Simulation summary

| Compound | Space group | Case | Theory | Length of the most stretched Ga–N bond at 17.5% shear strain [Å] | Length of the most stretched Ga–N bond at 21% shear strain [Å] | Length of the most stretched Ga–N bond at 24.5% shear strain [Å] | Length of the most stretched Ga–N bond at 28% shear strain [Å] | Length of the most stretched Ga–N bond at 31.5% shear strain [Å] |
|---|---|---|---|---|---|---|---|---|
| gallium(III) nitride (GaN) | P6_3mc, No. 186 | wurtzite structure, in shear on (10-10) along [0001], other stresses relaxed | r2SCAN | 2.014 | 2.035 | 2.062 | 2.093 | 2.127 |